{"compound": "marcasite FeTe2", "space_group": "Pnnm", "system": "S substituting for Te, 1 in 16", "method": "GGA-PBE", "electronic DOS in a window of about ±0.4 eV centered on the Fermi energy [states/eV per atom]": 0.343}
{"compound": "Be4HfTi3Si4", "space_group": "P2/m", "method": "GGA-PBEsol", "electronic DOS in a window of about ±0.4 eV centered on the Fermi energy [states/eV per atom]": 0.279}
{"compound": "RuNiSi4", "space_group": "P4/mmm", "system": "Au substituting for Ru, 1 in 4", "method": "GGA-PBEsol", "electronic DOS in a window of about ±0.4 eV centered on the Fermi energy [states/eV per atom]": 0.261}
{"compound": "Si3Sn", "space_group": "No. 11", "method": "DFT-LDA", "electronic DOS in a window of about ±0.4 eV centered on the Fermi energy [states/eV per atom]": 0.154}
{"compound": "CuPt-ordered Ga2AsSb", "space_group": "R3m", "system": "neutral As vacancy, 28-atom cell", "method": "GGA-PBEsol", "electronic DOS in a window of about ±0.4 eV centered on the Fermi energy [states/eV per atom]": 0.231}
{"compound": "CGeSi2", "space_group": "No. 115", "method": "rSCAN", "electronic DOS in a window of about ±0.4 eV centered on the Fermi energy [states/eV per atom]": 0.162}
{"compound": "A15 triniobium aluminide", "method": "GGA-PBEsol", "electronic DOS in a window of about ±0.4 eV centered on the Fermi energy [states/eV per atom]": 1.268}
{"compound": "As2GaIn2Sb", "space_group": "No. 156", "system": "Sn substituting for In (next to 4 As), 25% Sn", "method": "LAK", "electronic DOS in a window of about ±0.4 eV centered on the Fermi energy [states/eV per atom]": 0.173}
{"compound": "C2Si3", "space_group": "No. 8", "system": "B substituting for Si (site 2 of 6), 4.17% B", "method": "PBEsol+D3(BJ)", "electronic DOS in a window of about ±0.4 eV centered on the Fermi energy [states/eV per atom]": 0.077}
{"compound": "BaMn2P2", "space_group": "No. 139", "system": "As substituting for P, 1 in 10", "method": "revPBE", "electronic DOS in a window of about ±0.4 eV centered on the Fermi energy [states/eV per atom]": 0.673, "spin polarisation in the vicinity of the Fermi level [%]": -34.42, "net magnetic moment of the simulation cell (spin only) [Bohr magnetons]": 14.89, "highest spin moment of any atom [Bohr magnetons]": 1.579}
{"compound": "Hf2N4TiZr", "space_group": "No. 65", "system": "O substituting for N (next to 4 Hf, 1 Ti and 1 Zr), 6.25% O", "method": "GGA-PBEsol", "electronic DOS in a window of about ±0.4 eV centered on the Fermi energy [states/eV per atom]": 0.355}
{"compound": "orthorhombic CV2", "method": "GGA-PBEsol", "electronic DOS in a window of about ±0.4 eV centered on the Fermi energy [states/eV per atom]": 0.604}
{"compound": "Al2Mg", "space_group": "No. 227", "system": "neutral Al-on-Mg antisite defect, 48-atom cell", "method": "SCAN", "electronic DOS in a window of about ±0.4 eV centered on the Fermi energy [states/eV per atom]": 0.370}
{"compound": "Ge3Si2C", "space_group": "P3m1", "method": "GFN1-xTB (tight binding)", "electronic DOS in a window of about ±0.4 eV centered on the Fermi energy [states/eV per atom]": 0.145}
{"compound": "cubic Laves phase HfZn2", "system": "Ta substituting for Hf, 12.5% Ta", "method": "GGA-PBEsol", "electronic DOS in a window of about ±0.4 eV centered on the Fermi energy [states/eV per atom]": 0.888}
{"compound": "Mo2W", "space_group": "No. 164", "system": "Nb substituting for W, under +1.2% of biaxial strain in the (0001) plane ({111} on the underlying cubic axes), 16.7% Nb", "method": "rSCAN", "electronic DOS in a window of about ±0.4 eV centered on the Fermi energy [states/eV per atom]": 0.509}
{"compound": "BaNb2O6Sr", "space_group": "No. 123", "method": "r²SCAN", "electronic DOS in a window of about ±0.4 eV centered on the Fermi energy [states/eV per atom]": 0.247}
{"compound": "Ti2TaNbCo12", "space_group": "I4/mmm", "method": "r²SCAN", "electronic DOS in a window of about ±0.4 eV centered on the Fermi energy [states/eV per atom]": 0.934}
{"compound": "MgSnTe4Ti", "system": "Bi substituting for Sn in a sheet, 1 in 4", "method": "r²SCAN", "electronic DOS in a window of about ±0.4 eV centered on the Fermi energy [states/eV per atom]": 0.454, "spin polarisation in the vicinity of the Fermi level [%]": 58.58, "net magnetic moment of the simulation cell (spin only) [Bohr magnetons]": 2.318, "highest spin moment of any atom [Bohr magnetons]": 0.770}
{"compound": "A15 IrNb3", "system": "W substituting for Nb, 1 in 24", "method": "r²SCAN", "electronic DOS in a window of about ±0.4 eV centered on the Fermi energy [states/eV per atom]": 0.682}
{"compound": "Ge6PbSi4Sn", "space_group": "No. 6", "system": "neutral interstitial Pb, 24-atom cell", "method": "GGA-PBE", "electronic DOS in a window of about ±0.4 eV centered on the Fermi energy [states/eV per atom]": 0.221}
{"compound": "niobium diselenide (NbSe2)", "system": "neutral missing Nb atom in a sheet, 36-atom cell", "method": "GFN1-xTB (tight binding)", "electronic DOS in a window of about ±0.4 eV centered on the Fermi energy [states/eV per atom]": 0.851}
{"compound": "Mo3S8Ta", "space_group": "No. 25", "system": "neutral S-on-Mo antisite defect (site 2 of 3), 24-atom cell", "method": "DFT-LDA", "electronic DOS in a window of about ±0.4 eV centered on the Fermi energy [states/eV per atom]": 0.373}
{"compound": "AsIn3PSb", "space_group": "No. 36", "method": "RPBE+D3", "electronic DOS in a window of about ±0.4 eV centered on the Fermi energy [states/eV per atom]": 0.419}
{"compound": "CN2Ta3", "space_group": "No. 44", "method": "GGA-PBE", "electronic DOS in a window of about ±0.4 eV centered on the Fermi energy [states/eV per atom]": 0.230}
{"compound": "AlGa5N5P", "space_group": "No. 156", "system": "O substituting for N (site 1 of 5), 20% O", "method": "r²SCAN", "electronic DOS in a window of about ±0.4 eV centered on the Fermi energy [states/eV per atom]": 0.120}
{"compound": "Hf2CH", "space_group": "No. 166", "system": "B substituting for C, 1 in 7", "method": "GGA-PBEsol", "electronic DOS in a window of about ±0.4 eV centered on the Fermi energy [states/eV per atom]": 0.452}
{"compound": "Na4Li2ZnGa2", "space_group": "Cm", "method": "GGA-PBEsol", "electronic DOS in a window of about ±0.4 eV centered on the Fermi energy [states/eV per atom]": 0.398}
{"compound": "AlCo2Ta", "space_group": "No. 123", "method": "GGA-PBE", "remark": "doubtful", "electronic DOS in a window of about ±0.4 eV centered on the Fermi energy [states/eV per atom]": 0.674}
{"compound": "TaTe4Ti", "space_group": "No. 164", "method": "vdW-DF-C09", "electronic DOS in a window of about ±0.4 eV centered on the Fermi energy [states/eV per atom]": 0.538}
{"compound": "Si5Sn3", "space_group": "No. 8", "method": "GGA-PBE", "electronic DOS in a window of about ±0.4 eV centered on the Fermi energy [states/eV per atom]": 0.206}
{"compound": "tungsten digermanide (WGe2)", "space_group": "No. 139", "system": "Al substituting for Ge, 1 in 18", "method": "GGA-PBEsol", "electronic DOS in a window of about ±0.4 eV centered on the Fermi energy [states/eV per atom]": 0.275}